At the r²SCAN level, HoTi2Al (P63/mmc, #194) shows a density of 5.51 g/cm^3, an energy above the convex hull of competing phases of 353 meV atom⁻¹ and a density of states at the Fermi level of 0.92 per eV per atom.
At the r²SCAN level, ScRuMoO6 (P21/c) shows a density of 5.66 g/cm^3, an energy above the convex hull of competing phases of 79 meV atom⁻¹ and an energy of cohesion of 5.92 eV atom⁻¹.
At the r²SCAN level, CsAu (Fm-3m, #225) shows a density of 5.70 g/cm^3, an energy above the convex hull of competing phases of 61 meV atom⁻¹ and an energy of cohesion of 2.35 eV atom⁻¹. In experiments on CsAu (CsCl type, Pm-3m), the density is 7.065 g/cm³.
According to r²SCAN+U+rVV10, Ca3Cu8O11 (P2/m, #10) has a density of 5.15 g/cm^3 and an energy above the convex hull of competing phases of 68 meV atom⁻¹.
According to r²SCAN+rVV10, ZrO2 (Pnma) (no spin) has a density of 5.83 g/cm^3 and an energy of cohesion of 7.67 eV atom⁻¹. As measured, ZrO2 (phase not stated) has a density of 5.82 g/cm³ (300 K) and a cohesive energy of 7.7 eV per atom (heat of atomization, solid oxide).
According to r²SCAN, Ca5GeP2 (P212121, #19) has a density of 2.65 g/cm^3, an energy above the convex hull of competing phases of 31 meV atom⁻¹ and an energy of cohesion of 3.71 eV atom⁻¹.
At the r²SCAN level, ZrNbGe (I4/mmm, #139) shows a density of 7.63 g/cm^3, an energy above the convex hull of competing phases of -62 meV atom⁻¹, an energy of cohesion of 6.11 eV atom⁻¹ and a density of states at the Fermi level of 0.45 per eV per atom.
According to r²SCAN, SrTeF6 (P21/c, #14) has a density of 4.14 g/cm^3, an energy above the convex hull of competing phases of 20 meV atom⁻¹ and an energy of cohesion of 4.16 eV atom⁻¹.
According to r²SCAN, Nb2O3 (R-3c) has a density of 6.68 g/cm^3.
According to r²SCAN, FeAlO3 (R3c) has a density of 4.71 g/cm^3, an energy above the convex hull of competing phases of 39 meV atom⁻¹ and an energy of cohesion of 5.81 eV atom⁻¹.
At the r²SCAN+rVV10 level, BeSb2 (C2/c, #15) shows a density of 5.41 g/cm^3 and an energy of cohesion of 3.15 eV atom⁻¹.
According to r²SCAN+rVV10, ZrRu2O7 (P21, #4) has a density of 6.06 g/cm^3, an energy above the convex hull of competing phases of 90 meV atom⁻¹ and an energy of cohesion of 5.73 eV atom⁻¹.
According to r²SCAN, VTlH (Pmmn, #59) has a density of 9.30 g/cm^3, an energy above the convex hull of competing phases of 71 meV atom⁻¹, an energy of cohesion of 3.15 eV atom⁻¹ and a density of states at the Fermi level of 0.27 per eV per atom.
At the r²SCAN level, NiAl2ZrN4 (R3m) shows a density of 5.01 g/cm^3, an energy above the convex hull of competing phases of 145 meV atom⁻¹ and an energy of cohesion of 5.78 eV atom⁻¹.
According to r²SCAN+rVV10, CuTiS2 (R3m, #160) (without spin polarization) has a density of 4.51 g/cm^3, an energy of cohesion of 4.93 eV atom⁻¹ and a density of states at the Fermi level of 0.511 per eV per atom.
According to r²SCAN, Cr4Si3 (C2/m, #12) has a density of 5.63 g/cm^3, an energy above the convex hull of competing phases of 37 meV atom⁻¹, an energy of cohesion of 4.18 eV atom⁻¹ and a density of states at the Fermi level of 0.46 per eV per atom.
According to r²SCAN, SrMo2O7 (P21/c) has a density of 4.10 g/cm^3, an energy above the convex hull of competing phases of 27 meV atom⁻¹ and an energy of cohesion of 5.76 eV atom⁻¹.
According to r²SCAN, Fe7Ge (I4/mmm) has a density of 7.94 g/cm^3, an energy above the convex hull of competing phases of 67 meV atom⁻¹, an energy of cohesion of 4.55 eV atom⁻¹ and a density of states at the Fermi level of 0.50 per eV per atom.
At the r²SCAN level, YTa3V2Fe12 (I-4m2) shows a density of 9.44 g/cm^3, an energy above the convex hull of competing phases of 91 meV atom⁻¹, an energy of cohesion of 5.19 eV atom⁻¹ and a density of states at the Fermi level of 1.04 per eV per atom.
According to r²SCAN+U, Ni2MoO5 (Cc, #9) has a density of 5.65 g/cm^3 and an energy above the convex hull of competing phases of 92 meV atom⁻¹.
According to r²SCAN+U+rVV10, MnNbP2O6 (P1, #1) has a density of 4.14 g/cm^3, an energy above the convex hull of competing phases of 82 meV atom⁻¹ and a density of states at the Fermi level of 0.08 per eV per atom.
At the r²SCAN+rVV10 level, ScIrSbTe5 (P21/m, #11) shows a density of 7.30 g/cm^3, an energy above the convex hull of competing phases of 67 meV atom⁻¹, an energy of cohesion of 3.96 eV atom⁻¹ and a density of states at the Fermi level of 0.27 per eV per atom.
According to r²SCAN, CrB2 (Cmmm, #65) has a density of 5.24 g/cm^3, an energy above the convex hull of competing phases of -7 meV atom⁻¹, an energy of cohesion of 5.64 eV atom⁻¹ and a density of states at the Fermi level of 0.29 per eV per atom. As measured, CrB2 (P6/mmm) has a density of 5.2 g/cm³.
At the r²SCAN level, Li15PdTe8 (P42/mcm, #132) shows a density of 3.69 g/cm^3, an energy above the convex hull of competing phases of 59 meV atom⁻¹, an energy of cohesion of 3.00 eV atom⁻¹ and a density of states at the Fermi level of 0.12 per eV per atom.